Pt2HfMgSb2 (I-42d, #122) by r2SCAN meta-GGA -> lattice constant a 6.331 Å, lattice constant c 12.71 Å, density 10.91 g/cm³, mean distance to the nearest neighbour 2.725 Å, shortest distance between two atoms 2.695 Å